| crystal | space group | system | method | remark | result |
|---|---|---|---|---|---|
| Zr₅Sb₃As | P6₃/mcm, hexagonal | r2SCAN structure | LAK | - | ballistic-limit conductance per cross-sectional area, current crossing the (0001) plane 0.491 ×10¹⁵ S/m²; ballistic-limit conductance per cross-sectional area, current crossing the (101̄0) plane 0.369 ×10¹⁵ S/m²; ballistic-limit conductance per cross-sectional area, current crossing the (112̄0) plane 0.372 ×10¹⁵ S/m²; ballistic-limit conductance per cross-sectional area, current crossing the (101̄1) plane 0.455 ×10¹⁵ S/m² |
| TaBaSe₃ | P6₃/mmc, hexagonal | r2SCAN structure | LAK | without dispersion, so weakly bound layers or chains may lie too far apart | ballistic-limit conductance per cross-sectional area, current crossing the (0001) plane 0.207 ×10¹⁵ S/m²; ballistic-limit conductance per cross-sectional area, current crossing the (101̄0) plane 0.0937 ×10¹⁵ S/m²; ballistic-limit conductance per cross-sectional area, current crossing the (112̄0) plane 0.0966 ×10¹⁵ S/m²; ballistic-limit conductance per cross-sectional area, current crossing the (101̄1) plane 0.174 ×10¹⁵ S/m² |
| InP₃ | R3̄m, rhombohedral | r2SCAN structure | DFT-HSE06 | - | ballistic-limit conductance per cross-sectional area, current crossing the (0001) plane 0.0620 ×10¹⁵ S/m²; ballistic-limit conductance per cross-sectional area, current crossing the (101̄0) plane 0.0568 ×10¹⁵ S/m²; ballistic-limit conductance per cross-sectional area, current crossing the (112̄0) plane 0.0565 ×10¹⁵ S/m²; ballistic-limit conductance per cross-sectional area, current crossing the (101̄1) plane 0.0578 ×10¹⁵ S/m² |
| SrCd | Pm-3m | r2SCAN structure | DFT-PBEsol | - | ballistic-limit conductance per cross-sectional area, current crossing the (001) plane 0.457 ×10¹⁵ S/m²; ballistic-limit conductance per cross-sectional area, current crossing the (110) plane 0.507 ×10¹⁵ S/m²; ballistic-limit conductance per cross-sectional area, current crossing the (111) plane 0.535 ×10¹⁵ S/m² |